DFT results

rev-vdW-DF2 predicts that an ordered monolayer of the carboxylic acid C13H23F3O2 (R-COOH → RCOO* + ½ H2, R = 12,12,12-trifluorododecyl) on Co(0001) (clean surface) (3.17 molecules per nm², 1 per cell) (remark: not checked against measurements) has a reaction energy per molecule (from the uncoated surface and the gas, negative if favourable) of -1.94 eV, a reaction energy per area (from the uncoated surface and the gas, negative if favourable) of -6.1 eV/nm² and a work function of the uncoated surface of 5.23 eV.